Computed values

cubic MgCd₃Ag₄ in Im3̄m, cubic / LDA (remark: doubtful: it includes the strain energy of another functional's geometry) / mixing enthalpy with respect to Pm3̄m MgAg and Pm3̄m CdAg: -7.335 meV atom⁻¹